Calculated properties

Ta₂Fe₃Co, (101̄0)-oriented slab, ~12 Å thick, indexed on the ordered crystal's axes, outermost Fe replaced by Mn
functional: DFT-HSE06
remark: doubtful
work function: 4.23 eV

Mo₂Ru₃Si₃Ge₂ in No. 10, neutral Ge vacancy defect (Vac(Ge)), 30-atom supercell, referenced to the pure elements
functional: vdW-DF3-opt1
remark: doubtful: it includes the strain energy of another functional's geometry
defect formation energy: 1.17 eV

ZrNbRu₂ in No. 225, (110)-oriented surface, t_film = 9.0 Å
functional: DFT-PBEsol
remark: doubtful
density of states within about 0.2 eV of the Fermi level: 0.616 states/eV per atom

InAl₃As₃Sb in No. 160, (112̄0)-oriented surface, t_film = 10.4 Å
functional: WC
remark: doubtful: it includes the strain energy of another functional's geometry
surface energy: 0.65 J/m²

Ag₆ZnGa₅ in No. 12
functional: DFT-r2SCAN
lattice constant a: 9.209 Å
lattice constant b: 8.513 Å
lattice constant c: 5.330 Å

SrPdZnGa in No. 160, neutral Pd antisite on the Ga site (Pd(Ga)), 32-atom supercell, referenced to the pure elements
functional: DFT-HSE06
remark: doubtful: it includes the strain energy of another functional's geometry
defect formation energy: -0.34 eV

PdNiSn₄ in No. 14, (010)-oriented surface, t_film = 7.0 Å
functional: DFT-PBEsol
remark: doubtful: the cells may differ in a second way, such as a distortion that only some of them made, so their differences needn't come from the stated change
work function: 4.23 eV

Ti₂AgAl₃ in No. 166
functional: optB86b-vdW
density of states within about 0.4 eV of the Fermi level: 0.876 states/eV per atom
spin polarisation near the Fermi level: -4.29 %

YMnCrSi₂ in No. 119
functional: DFT-PBEsol
density of states within about 0.4 eV of the Fermi level: 0.925 states/eV per atom
spin polarisation near the Fermi level: 12.81 %
largest spin moment on one atom: 1.908 μB

Y₅AuSe₄ in No. 87, Zr on the Y site (Zr(Y)) (next to 2 Au and 4 Se), 1/20 substitution
functional: DFT-PBEsol
substitution energy: 1.04 eV

Pr₂BiO₂ in No. 139
functional: MACE-MPA-0 (machine-learned potential)
volume: 23.3 Å³ per atom

AuCu2 in I4/mmm, (110) surface, 10.8 Å film
functional: DFT-r2SCAN
mean distance to the nearest neighbour: 2.530 Å
distance between the film's outermost nuclei: 8.763 Å
shortest distance between two atoms: 2.466 Å